Calculated properties

Cu4TeSe5 [Pmmn] was studied in DFT (r2SCAN), where its density equals 6.15 g/cm³, its formation energy ΔEcp relative to the most competing phases equals 101 meV per atom, its cohesive energy of the solid equals 3.11 eV atom⁻¹ and its DOS at the Fermi level equals 0.64 per eV per atom.
Within r2SCAN+rVV10, MnNH·NH3 [No. 14] is found to have a magnetization M of 0.00 μB per atom.
Within DFT (r2SCAN), Co6Ge2Mn3P [No. 164] is found to have an E_form of -0.30 eV atom⁻¹.
Within r2SCAN+rVV10, the (01-13) surface of Cu3ZnTe4 [P3m1] is found to have a surface formation energy of 0.45 J/m².
β-tellurium trioxide was studied in hybrid DFT (HSE06), where its theoretical smallest direct band-gap energy Eg,dir equals 2.95 eV.
HfMoO5 [Pbcn] was studied in r2SCAN+rVV10, where its theoretical E_gap equals 3.07 eV.
Within DFT (r2SCAN), VCr2Cu [P4/nmm] is found to have a magnetization M of 0.00 μB per atom.
Within DFT (r2SCAN), AsC4HfTa4 [No. 194] is found to have a magnetization M of 0.00 μB per atom.